{"compound": "Sb2Se3", "space_group": "Pnma", "method": "DFT (LDA)", "calculated smallest valence-to-conduction band gap at the same k-point [eV]": 0.732, "measured": "smallest direct gap 1.17 eV (orthorhombic, 298 K)"}
{"compound": "(100)-oriented KH2N surface", "space_group": "P42/ncm", "system": "7.4 Å thick layer", "method": "DFT-PBEsol", "ionization energy [eV]": 3.24}
{"compound": "Mg2Cd2S3Se", "space_group": "Cmmm", "system": "neutral O interstitial defect, -1% biaxial strain in the (010) plane ({001} in the parent tetragonal cell), 32-atom supercell, referenced to the pure elements", "method": "MACE-MPA-0 (machine-learned potential)", "defect formation enthalpy ΔHf [eV]": -0.96}
{"compound": "Bi", "system": "thin (11-20)-oriented layer, ~9 Å thick, outermost Bi replaced by Sb", "method": "DFT-PBEsol", "⟨dNN⟩ [angstrom]": 2.902, "geometric thickness (center to center of the outermost atoms) [angstrom]": 6.354, "distance from a substituted site to the nearest host atom in the film [angstrom]": 2.979}
{"compound": "(11-20)-oriented GaAlAsSb surface", "space_group": "P3m1", "system": "8.4 Å thick layer", "method": "DFT (LDA)", "ionization energy [eV]": 5.24}
{"compound": "HfSiO4", "space_group": "Cmmm", "system": "(010) surface, 13.1 Å film", "method": "MACE-MPA-0 (machine-learned potential)", "surface energy per unit area [J/m²]": 1.10}
{"compound": "intermetallic CaHfNi10", "space_group": "P6/mmm", "method": "LAK", "density of electronic states g(E) within roughly 0.4 eV on either side of the Fermi level [states/eV per atom]": 0.798, "DOS spin polarization near EF [%]": -55.91, "largest atomic spin magnetic moment [μB]": 0.575}
{"compound": "intermetallic Au3CuSn4", "space_group": "C2/m", "method": "DFT-PBEsol", "a [angstrom]": 13.04, "cell parameter along the b axis [angstrom]": 4.302, "c lattice constant [angstrom]": 7.413, "volumetric mass density [g/cm^3]": 10.93, "⟨dNN⟩ [angstrom]": 2.711, "β (conventional cell) [degrees]": 124.4}
{"compound": "CrB4 (chromium boride)", "space_group": "Pnnm", "method": "DFT-PBEsol", "density of electronic states g(E) within roughly 0.4 eV on either side of the Fermi level [states/eV per atom]": 0.120}
{"compound": "PdNiSi2 (palladium nickel silicide)", "space_group": "Pmn21", "system": "(100)-oriented surface, 5.1 Å thick layer", "method": "DFT-PBEsol", "vacuum work function [eV]": 4.57}
{"compound": "SnGeO4", "space_group": "Cmmm", "system": "neutral vacancy on the Ge sublattice, 24 atoms per supercell, pure elements as reference", "method": "optB86b-vdW", "remark": "doubtful: it includes the strain energy of another functional's geometry", "defect formation enthalpy ΔHf [eV]": 11.64}
{"compound": "hexagonal FeTe", "space_group": "P63/mmc", "system": "(11-20) surface, 8.0 Å film", "method": "DFT-r2SCAN", "magnetic moment [μB per atom]": 1.21}
{"compound": "(100)-oriented Mo2AsP surface", "space_group": "Pmn21", "system": "9.9 Å thick layer", "method": "DFT (LDA)", "remark": "doubtful: it includes the strain energy of another functional's geometry", "surface energy per unit area [J/m²]": 2.15}
{"compound": "Sn4C3Ge", "space_group": "R3m", "system": "(11-20) surface, 7.5 Å film", "method": "DFT-r2SCAN", "remark": "doubtful: it includes the strain energy of another functional's geometry", "surface energy per unit area [J/m²]": 1.06}
{"compound": "(11-20)-oriented CuPt-ordered GaAlAs2 surface", "system": "4.0 Å thick layer", "method": "DFT-PBE", "calculated Eg [eV]": 1.69}
{"compound": "InGa3AlAs5 (indium gallium aluminum arsenide)", "space_group": "Imm2", "system": "(010)-oriented surface, 8.1 Å thick layer", "method": "PET-MAD-S 1.6 (machine-learned potential)", "surface energy per unit area [J/m²]": 0.66}
{"compound": "MgCdHgTe3 (magnesium cadmium mercury telluride)", "space_group": "C222", "method": "PET-MAD-S 1.6+D3(BJ) (machine-learned potential)", "Hill-averaged shear modulus GH [GPa]": 11.19, "VRH Young's modulus [GPa]": 30.70, "highest Γ-point phonon frequency of the simulation cell [cm-1]": 267.2, "energy of mixing ΔE_mix (reference states: MgHg2Te3 and MgCd2Te3, both in space group I-4m2) [meV atom⁻¹]": -0.022, "polycrystalline Poisson's ratio ν (Hill average)": 0.371, "isotropic aggregate VP [km s⁻¹]": 3.060}
{"compound": "Lu2Si4TaNbO16", "space_group": "P-4m2", "method": "DFT-r2SCAN", "remark": "doubtful: it includes the strain energy of another functional's geometry", "E_form [eV/atom]": -3.25}
{"compound": "intermetallic NiCu2Al3", "space_group": "P2/m", "system": "Co on the Ni site, substituted fraction x = 1/4", "method": "DFT-r2SCAN", "remark": "doubtful: it includes the strain energy of another functional's geometry", "ΔE_sub [eV]": 0.29}
{"compound": "(11-20)-oriented rhombohedral perovskite LaGaO3 surface", "system": "8.4 Å thick layer", "method": "MACE-MPA-0 (machine-learned potential)", "surface energy per unit area [J/m²]": 0.95}
{"compound": "hcp In", "space_group": "P63/mmc", "system": "(0001) surface, 10.5 Å film", "method": "DFT-r2SCAN", "⟨dNN⟩ [angstrom]": 3.241, "film thickness (nucleus to nucleus) [angstrom]": 7.830, "minimum nearest-neighbour distance [angstrom]": 3.189}
{"compound": "(010)-oriented W2GeSi3 surface", "space_group": "Amm2", "system": "4.6 Å thick layer", "method": "PET-OMAD-S (machine-learned potential)", "surface energy per unit area [J/m²]": 2.10}
{"compound": "cubic perovskite KTaO3", "system": "neutral vacancy on the Ta sublattice, simulation box of 35 atoms", "method": "DFT-r2SCAN", "average displacement of first-nearest-neighbor atoms away from the defect site [angstrom]": 0.133, "maximum change in position of a host atom [angstrom]": 0.173}
{"compound": "(110)-oriented zinc-blende HgTe surface", "system": "7.1 Å thick layer", "method": "optB88-vdW", "remark": "doubtful: it includes the strain energy of another functional's geometry", "surface energy per unit area [J/m²]": 0.31}